DFT results

Within PET-OMAD-S+D3(BJ) (machine-learned potential), InBNP (P3m1) (at 5 GPa) is found to have a volume of 13.0 Å³/atom.
Within PET-MAD-S 1.6 (machine-learned potential), In3Ga5As8 (P3m1) is found to have a volume of 24.9 Å³/atom.
Within SevenNet-0 (machine-learned potential), AuGaSeTe (P3m1) (at 2 GPa) is found to have a volume of 27.6 Å³/atom.
NiPtAu2 (P-6m2) was studied in PBE, where its volume equals 15.8 Å³/atom.